* antiperovskite Sr₃SnO in Pm3̄m, Lu replacing Sr, on 1 of 24 sublattice sites: PET-MAD-S 1.6+D3(BJ) (machine-learned potential) substitution energy 0.34 eV
* Ti₃Co₅ in Cmmm, Mg replacing Ti (10-fold site), on 1 of 12 sublattice sites: PBEsol substitution energy 1.80 eV
* AuCu₄Sn₃ in Pmm2, Ag replacing Au, on 1 of 4 sublattice sites: vdW-DF-cx (remark: doubtful: it includes the strain energy of another functional's geometry) substitution energy 0.28 eV
* YPtAs in P6₃/mmc, Hf replacing Y (site 1 of 2), on 1 of 12 sublattice sites: r2SCAN+SOC (remark: doubtful: it includes the strain energy of another functional's geometry) substitution energy 2.02 eV
* Ta₇NbN₄ in P3m1, C replacing N (site 4 of 4), on 1 of 16 sublattice sites: MACE-MPA-0 (machine-learned potential) substitution energy 0.85 eV
* TiRuRhAl in F4̄3m, Zn replacing Al, on 1 of 8 sublattice sites: optB88-vdW (remark: doubtful: it includes the strain energy of another functional's geometry) substitution energy 1.35 eV
* RhTe₆I₃ in R3̄c, Ni replacing Rh, on 1 of 4 sublattice sites: vdW-DF-C09 (remark: doubtful: it includes the strain energy of another functional's geometry) substitution energy 1.47 eV
* MgCd7O8 in P3m1, Au substituting for Cd (site 2 of 3), 1 in 21: HSE06 (remark: doubtful: it includes the strain energy of another functional's geometry) substitution energy 3.64 eV
* Mn₃Fe₂Ge₃ in P6₃/mcm, Mo replacing Fe, on 1 of 8 sublattice sites: MACE-MPA-0 (machine-learned potential) substitution energy 0.24 eV
* Ra2PbTeO6 in Fm-3m, Bi substituting for Pb, 1 in 4: mBEEF (remark: doubtful) substitution energy 1.16 eV
* FeCo₆P₄ in P6̄m2, Pt replacing Co (4-fold site), on 1 of 18 sublattice sites: PBEsol (remark: not the ground state) substitution energy 0.89 eV
* SrRu₂P₂ in I4/mmm, Cu replacing Ru, on 1 of 10 sublattice sites: HSE06 substitution energy 1.97 eV
* SrNbIr₂Al in I4̄m2, Zr replacing Nb, on 1 of 5 sublattice sites: SG4 substitution energy -0.73 eV
* Cd₃ZnS₃Te in P1, Ag replacing Cd (site 2 of 6), on 1 of 12 sublattice sites: PBEsol (remark: doubtful) substitution energy 1.14 eV
* RbKMg2H6 in P4/mmm, Ba substituting for K, 1 in 4: PET-OMat-S+D3(BJ) (machine-learned potential) substitution energy -0.73 eV
* Cu₂CdSiS₂Te₂ in C2, As replacing Te, on 1 of 8 sublattice sites: PET-OMat-S (machine-learned potential) substitution energy 0.43 eV